DFT results

VMnCoPt (P-1)
functional: r²SCAN
remark: doubtful
density of states N(E) averaged over approximately E_F ± 0.4 eV: 0.611 states/eV per atom
spin polarisation of the electronic states near the Fermi level: -75.72 %
isotropic shear modulus μ (Hill approximation): 94.01 GPa
polycrystalline Young's modulus (Hill): 236.4 GPa
highest spin moment of any atom: 3.516 μ_B
ν_H: 0.257